Calculated properties

With DFT (PBEsol), we obtain for Ca3Cd6BiSb2 in C2/m a mean distance between the cadmium site and the 12 closest atoms of 3.268 Å.